Task: estimate the r²SCAN+rVV10//rev-vdW-DF2 result for solid Mn(C2H12B2N)2 (C2H12B2N has SMILES [BH3-][N+]([BH3-])(C)C) (molecular crystal, space group I-42d, Z = 4 in the primitive cell) (remark: the same calculation in rev-vdW-DF2 missed its lab check on differences between like compounds).
Answer: ΔE_sub (static, no vibrations) 97.6 kJ mol⁻¹ and molar enthalpy of sublimation at T = 298 K 93.5 kJ mol⁻¹

Q: What does PBE0-D4//rev-vdW-DF2 give for the sublimation CdBr2(s) → CdBr2(g) (layered structure, space group R-3m, 1 formula unit per primitive cell) (remark: the same calculation in rev-vdW-DF2 missed its lab check on differences between like compounds; the volume may be wrong, to judge by measurements)?
A: The ΔE_sub (static, no vibrations) is 171.2 kJ mol⁻¹, the molar enthalpy of sublimation at T = 298 K is 167.7 kJ mol⁻¹ and the D4 dispersion correction to the static sublimation energy is 70.0 kJ mol⁻¹.

Task: estimate the PBE0-D4//rev-vdW-DF2 result for the sublimation Y2(OtBu)2(C5H5)4(s) → Y2(OtBu)2(C5H5)4(g) (molecular crystal, SG P21/c, 2 f.u./primitive cell, hypothetical packing modeled on the Er analog) (remark: the same calculation in rev-vdW-DF2 missed its lab check on differences between like compounds).
Answer: ΔE_sub (static, no vibrations) 141.6 kJ mol⁻¹, molar enthalpy of sublimation at T = 298 K 137.5 kJ mol⁻¹ and D4 dispersion correction to the static sublimation energy 154.9 kJ mol⁻¹

Q: What does r²SCAN+rVV10//rev-vdW-DF2 give for solid Fe(C11H18NS)(C5H5) (molecular crystal, space group P21/c, 4 formula units per primitive cell, an ordered model of a disordered crystal) (remark: the same calculation in rev-vdW-DF2 missed its lab check on differences between like compounds)?
A: The ΔE_sub (static, no vibrations) is 125.5 kJ mol⁻¹ and the ΔH_sub(298 K) estimated as ΔE_static − 2RT is 120.6 kJ mol⁻¹.

Task: estimate the r²SCAN-D4//rev-vdW-DF2 result for solid Re(C12H21N2)O3 (C12H21N2 has SMILES Cc1c(C(C)(C)C)n[n-]c1C(C)(C)C) (molecular crystal, space group P21/c, Z = 4 in the primitive cell) (remark: the same calculation in rev-vdW-DF2 missed its lab check on differences between like compounds).
Answer: ΔE_sub (static, no vibrations) 122.3 kJ mol⁻¹, ΔH_sub(298 K) estimated as ΔE_static − 2RT 117.3 kJ mol⁻¹ and D4 dispersion correction to the static sublimation energy 67.6 kJ mol⁻¹

Q: What does r²SCAN+rVV10//rev-vdW-DF2 give for solid Cr(C12H18)(CO)3 (C12H18 has SMILES Cc1c(C)c(C)c(C)c(C)c1C) (molecular solid, Pbca (No. 61), 8 formula units per unit cell) (remark: the same calculation in rev-vdW-DF2 missed its lab check on differences between like compounds)?
A: The ΔE_sub (static, no vibrations) is 132.3 kJ mol⁻¹ and the molar enthalpy of sublimation at T = 298 K is 127.5 kJ mol⁻¹.

Q: What does r²SCAN+rVV10//rev-vdW-DF2 give for solid V(iPr-amd)(C5Me5)Cl (molecular crystal, space group P21/c, Z = 4 in the primitive cell) (remark: the same calculation in rev-vdW-DF2 missed its lab check on differences between like compounds)?
A: The ΔE_sub (static, no vibrations) is 135.5 kJ mol⁻¹ and the ΔH_sub(298 K) estimated as ΔE_static − 2RT is 130.5 kJ mol⁻¹.

Task: estimate the r²SCAN+rVV10//rev-vdW-DF2 result for the sublimation Zn2(C6H14O2PSe2)4(s) → Zn2(C6H14O2PSe2)4(g) (C6H14O2PSe2 has SMILES CC(C)OP(=[Se])([Se-])OC(C)C) (molecular crystal, space group C2/c, Z = 2 in the primitive cell) (remark: the same calculation in rev-vdW-DF2 missed its lab check on differences between like compounds).
Answer: ΔE_sub (static, no vibrations) 232.2 kJ mol⁻¹ and ΔH_sub(298 K) estimated as ΔE_static − 2RT 227.3 kJ mol⁻¹

Q: What does r²SCAN-D4//rev-vdW-DF2 give for solid Ce(C13H28N3)3 (C13H28N3 has SMILES CC(C)N=C([N-]C(C)C)N(C(C)C)C(C)C) (molecular crystal, space group P21/c, Z = 4 in the primitive cell) (remark: the same calculation in rev-vdW-DF2 missed its lab check on differences between like compounds)?
A: The ΔE_sub (static, no vibrations) is 155.6 kJ mol⁻¹, the ΔH_sub(298 K) estimated as ΔE_static − 2RT is 150.6 kJ mol⁻¹ and the D4 dispersion correction to the static sublimation energy is 123.3 kJ mol⁻¹.

Task: estimate the PBE0-D4//rev-vdW-DF2 result for solid Al(C8H7F3NO2)3 (C8H7F3NO2 has SMILES Cc1nc(C=C([O-])C(F)(F)F)oc1C) (molecular solid, Pbca (No. 61), 8 formula units per unit cell) (remark: the same calculation in rev-vdW-DF2 missed its lab check on differences between like compounds).
Answer: ΔE_sub (static, no vibrations) 135.9 kJ mol⁻¹, ΔH_sub(298 K) estimated as ΔE_static − 2RT 130.9 kJ mol⁻¹ and D4 dispersion correction to the static sublimation energy 146.4 kJ mol⁻¹

Q: What does r²SCAN+rVV10//rev-vdW-DF2 give for the sublimation 1/2 Zr2(C8H20N2Si)4(s) → ZrC16H40N4Si2(g) (C8H20N2Si has SMILES CC(C)[N-][Si](C)(C)[N-]C(C)C) (molecular crystal, space group P21/c, Z = 4 in the primitive cell) (remark: the same calculation in rev-vdW-DF2 missed its lab check on differences between like compounds)?
A: The ΔE_sub (static, no vibrations) is 192.7 kJ mol⁻¹ and the ΔH_sub(298 K) estimated as ΔE_static − 2RT is 187.8 kJ mol⁻¹.